{"formula": "MgPb2S2Se", "sg": "P-3m1", "xc": "DFT (PBEsol)", "remark": "doubtful: the gap is so narrow that the bands may be inverted", "effective mass of electrons [m0]": 0.25}
{"formula": "La3GaSi", "sg": "P21/m", "xc": "DFT (PBEsol)", "calculated band gap [eV]": 0.00}
{"formula": "WPt3Ni(110) surface", "sg": "C2/c", "case": "8.4 Å film", "xc": "r2SCAN meta-GGA", "surface energy [J/m²]": 2.28}
{"formula": "BaSi2 (barium disilicide)", "sg": "P6/mmm", "case": "(10-11) slab, 14.5 Å film", "xc": "DFT (PBEsol)", "remark": "doubtful: the reference from which the result counts may be unsound", "surface energy [J/m²]": 0.49}
{"formula": "Ag3Al5", "sg": "P4mm", "case": "Ge substituting for Al (site 5 of 5), 1 in 20", "xc": "HSE06 hybrid DFT", "average DOS within approximately ±0.4 eV of the Fermi level [states/eV per atom]": 0.292}
{"formula": "In2CuAu3Sn3(11-20) surface", "sg": "P3m1", "case": "6.9 Å film", "xc": "HSE06 hybrid DFT", "remark": "doubtful: it includes the strain energy of another functional's geometry", "surface energy [J/m²]": 0.61}
{"formula": "CsKO8Cl2", "sg": "R-3m", "xc": "HSE06 hybrid DFT", "G_VRH [GPa]": 5.30, "polycrystalline Young's modulus (Hill) [GPa]": 14.33, "C11 [GPa]": 23.42, "C12 [GPa]": 11.76, "C13 [GPa]": 14.57, "C33 [GPa]": 18.10}
{"formula": "Sc12In3Sn", "sg": "P4/mmm", "case": "point defect Pb_In (site 1 of 2), 1 in 6", "xc": "r2SCAN+rVV10", "remark": "doubtful: the average over energy may be far from the value at the Fermi level itself, and can even change the other way", "average DOS within approximately ±0.4 eV of the Fermi level [states/eV per atom]": 1.478}
{"formula": "RbMgBO3", "sg": "P213", "case": "point defect Li_i×, 24-atom cell, from the pure elements", "xc": "r2SCAN meta-GGA", "formation energy [eV]": 1.67}
{"formula": "Lu3AlO6", "sg": "R-3", "case": "neutral Al-on-Lu antisite, 40-atom cell, from the pure elements", "xc": "DFT (PBEsol)", "formation energy [eV]": 2.59}
{"formula": "fluorite-type AuGa2(111) surface", "case": "10.5 Å film", "xc": "DFT (PBEsol)", "average DOS within approximately ±0.2 eV of the Fermi level [states/eV per atom]": 0.440}
{"formula": "AgCu2TiS4", "sg": "I-42m", "case": "Br substituting for S, 1 in 16", "xc": "HSE06 hybrid DFT", "ΔE_sub [eV]": -1.24}
{"formula": "Sc3As2Te", "sg": "P63/mmc", "case": "P substituting for Te, 1 in 8", "xc": "DFT (PBEsol)", "average DOS within approximately ±0.4 eV of the Fermi level [states/eV per atom]": 0.280}
{"formula": "Ba2YHfO6", "sg": "Fm-3m", "case": "V substituting for Hf, 1 in 4", "xc": "r2SCAN+rVV10", "remark": "doubtful: the cells may be in different spin or electronic states, so their differences needn't come from the stated change", "ΔE_sub [eV]": 1.07}
{"formula": "Fe3Pt(0001) surface", "sg": "P63/mmc", "case": "14.9 Å film", "xc": "SevenNet-0 (machine-learned potential)", "surface energy [J/m²]": 1.39}
{"formula": "Sc2PdSi2", "case": "(100) thin film, about 13 Å thick (on the ordered crystal's own axes), with Lu for the outermost Sc", "xc": "MS1", "WF [eV]": 3.37}
{"formula": "Sc6IrAs2(10-10) surface", "sg": "P-62m", "case": "12.6 Å film", "xc": "DFT (PBEsol)", "surface energy [J/m²]": 1.07}
{"formula": "CaMg2AsSb(11-20) surface", "sg": "P3m1", "case": "11.2 Å film", "xc": "MS-PBEl", "E_vac − E_VBM [eV]": 4.35}
{"formula": "La2CoRhO6(11-20) surface", "sg": "R-3", "case": "11.2 Å film", "xc": "r2SCAN meta-GGA", "surface energy [J/m²]": 1.16}
{"formula": "Cs2MgPb", "sg": "Cmcm", "case": "point defect V_Cs×, 32-atom cell, from the pure elements", "xc": "HSE06 hybrid DFT", "remark": "doubtful: it includes the strain energy of another functional's geometry", "formation energy [eV]": 1.07}
{"formula": "Cs2Ga2AsPO", "sg": "Cm", "xc": "SevenNet-l3i5 (machine-learned potential)", "transverse sound velocity vt of the polycrystalline aggregate [km s⁻¹]": 1.457, "θD from the mean sound velocity [K]": 160.4}
{"formula": "CaCuAl", "sg": "P31m", "case": "Zn substituting for Al, 1 in 9", "xc": "r2SCAN meta-GGA", "average DOS within approximately ±0.4 eV of the Fermi level [states/eV per atom]": 0.506}
{"formula": "Ti3Ta2NbRu6", "sg": "P4mm", "case": "neutral Ti vacancy (site 1 of 3), 24-atom cell", "xc": "DFT (PBEsol)", "average DOS within approximately ±0.4 eV of the Fermi level [states/eV per atom]": 0.593}
{"formula": "CsIF6", "sg": "R-3", "case": "(11-20) surface, 12.2 Å film", "xc": "HSE06 hybrid DFT", "calculated band gap [eV]": 5.44}